Q: What does r2SCAN+D3(BJ)-ATM give for the (11-20) surface of CaCdPH (P63mc) (4.2 Å film) (remark: doubtful: it includes the strain energy of another functional's geometry)?
A: The specific surface energy is 0.80 J/m^2.

Q: What does HISS give for ScTa₅Nb₁₀C₈ (Pm, #6) (dopants close together)?
A: The mean density of states in a window of roughly ±0.4 eV centred on EF is 0.260 states/eV per atom.

Q: What does GGA-PBEsol give for Ag₂TeI₄(100) surface (I4/m, #87) (16.0 Å thin film)?
A: The E_vac − E_VBM is 6.03 eV.

Task: estimate the rSCAN result for Rb₂GeClBr₃ (Immm, #71) (remark: doubtful: it includes the strain energy of another functional's geometry).
Answer: ΔEf -1.54 eV/atom